Calculated properties

compound, system, functional, remark, nuclear quadrupole coupling constant C_Q of ¹⁷O [MHz]
"InGaZnO₄ (amorphous, low density, 4.75 g/cm³)", "O atom (bonded to 2 In and 2 Zn at 1.96 to 2.24 Å), defect-free, melt-quenched sample 7", LAK on r²SCAN geometries, such values missed their lab check; a learned potential made the glass, 1.64